Simulation summary

We ran DFT-HSE06 on diffusion of the O self-interstitial in bulk rock-salt MgO (with charge 0) (remark: the same calculation in r2SCAN missed its lab check) and found that its migration energy (Em) is 1.54 eV.